Computed values

[optB88-vdW] Fe8NiGa3 intermetallic in P1, close pair: density of states within about 0.4 eV of the Fermi level = 0.786 states/eV per atom, spin polarisation near the Fermi level = -36.70 %, net spin moment of the cell = 36.73 μB, largest spin moment on one atom = 2.479 μB
[HSE06 hybrid DFT] Ca4Cu3Zn intermetallic in Pmm2, neutral carbon in an interstitial position, 32-atom cell: density of states within about 0.4 eV of the Fermi level = 0.454 states/eV per atom
[r2SCAN+SOC] Ta3NbC in P-1: density of states within about 0.4 eV of the Fermi level = 0.642 states/eV per atom
[HSE06 hybrid DFT] Sc2IrPt in Cmmm, neutral Ir vacancy, 32-atom cell: density of states within about 0.4 eV of the Fermi level = 0.378 states/eV per atom
[r2SCAN+SOC] HfTi2VSi8 in P1, neutral V-on-Si antisite (next to 2 Hf, 2 Si, 2 Ti and 2 V), 36-atom cell: density of states within about 0.4 eV of the Fermi level = 0.368 states/eV per atom
[SOGGA] calcium lanthanum tin nitride CaLa2SnN in P2/m: density of states within about 0.4 eV of the Fermi level = 0.483 states/eV per atom
[HSE06 hybrid DFT] Sc5SeS5 in P-1, Al substituting for Sc (site 2 of 3), 1 in 15: density of states within about 0.4 eV of the Fermi level = 0.296 states/eV per atom
[r2SCAN+rVV10] barium gold tin antimonide Ba2Au3SnSb4 in C222: density of states within about 0.4 eV of the Fermi level = 0.317 states/eV per atom